crystal & space group & system & method & remark & result \\
\hline
Co on Mo's site beside a vacancy of S in free-standing monolayer 2H-MoS2 & - & - & HSE06 & such values missed their lab check & trap level E_t − E_v (-2/-1) 2.43 eV; trap depth E_c − E_t (-2/-1) -0.21 eV; ε(-1/-2) − E_vac -3.94 eV \\
beta-trisilicon tetranitride & - & Hg_{Si}, most stable geometry for each charge state & HSE06 & not checked against measurements & trap level E_t − E_v (-2/-1) 1.56 eV; pressure coefficient of ε(-1/-2) − E_V 13 meV/GPa; pressure coefficient of the (-1/-2) transition level relative to the conduction band, as depth below the CBM 1 meV/GPa \\
clean W(110) surface & - & reaction Hthd → thd* + H* (by O-H scission; Hthd = 2,2,6,6-tetramethyl-3,5-heptanedione (enol)), 1.48 nm² supercell & RPBE//r2SCAN+rVV10 & r2SCAN+rVV10 missed its lab check on barriers & activation barrier relative to the adsorbed state 0.96 eV; energy of the transition state with respect to the separated reactants 1.10 eV \\
TaOCl + O channel of gas-phase TaO2Cl dissociation & - & - & CCSD(T)//ωB97X-D3(BJ) & not checked against measurements; a ground state's spin is unsure; lacks the spin-orbit correction & BDE(0 K) 7.00 eV \\
pristine am-InGaZnO4 surface & - & C atom (bonded to O and 2 C) of intact adsorbed hexafluoroacetylacetone (enol), adsorbate coverage of 0.86 per nm² & PBEsol ΔSCF on r2SCAN+rVV10 geometries & its lab check passed, but had no case like this; one small patch, and a learned potential made the glass; at best metastable, as a reacted form is lower; a bond of the surface opens & C 1s core-electron binding energy (CEBE) from the adsorbate-free substrate's vacuum level on a scale anchored to one measured line 292.68 eV \\
gas-phase reaction Ti(nPr)Cl3 → TiCl3 + nPr & - & - & ωB97M(2)//PBE0-D3(BJ) & - & BDE at 298 K 216.9 kJ mol⁻¹ \\
one Ga atom on suspended single-layer 1H-WSe2 with two vertically aligned Se vacancies, one per face & - & - & HSE06+rVV10 on r2SCAN+rVV10 geometries & the same calculation in r2SCAN+rVV10 missed its lab check & binding energy at the most stable site, relative to the free atom (positive = bound) 2.38 eV; transition-state energy relative to the isolated atom, for passage through the sheet -0.18 eV; most favourable site energy, adatom on the perfect sheet taken as zero -1.47 eV; ΔE_TS for passing through the sheet (ref. adatom on pristine sheet) 0.72 eV \\
Ca2Zn3Sn6 & Cmcm & r2SCAN structure, axes c < a < b & r2SCAN + spin-orbit coupling & - & ρλ along the a axis at constant λ 36.6 ×10⁻¹⁶ Ω m²; (ρ₀λ)_b, constant mean free path 65.9 ×10⁻¹⁶ Ω m²; ρ₀λ product along c (constant mean free path approximation) 34.7 ×10⁻¹⁶ Ω m²; resistivity scaling figure of merit ρλ (constant-λ approximation, from orientation-averaged σ) 42.1 ×10⁻¹⁶ Ω m² \\